{"compound": "12H polytype of CdI₂", "space_group": "P-3m1, no. 164", "method": "r2SCAN+D3(BJ)", "calculated band gap [eV]": 2.7, "lab value": "CdI2 (phase not stated): band gap = 3.48 eV"}
{"compound": "Sc₂RuPd", "space_group": "P4/mmm, no. 123", "method": "HSE06", "calculated band gap [eV]": 0.0}
{"compound": "TaMo", "space_group": "P4mm", "system": "(110) surface, 9.0 Å film", "method": "PBEsol", "calculated band gap [eV]": 0.0}
{"compound": "Rb2NiSb2", "space_group": "Cmcm", "system": "(100) surface, 7.3 Å film", "method": "r2SCAN", "calculated band gap [eV]": 0.7}